Simulation summary

According to DFT-r2SCAN, NiCu4Pt2Rh (I4/mmm) has a formation energy per atom of -0.02 eV/atom.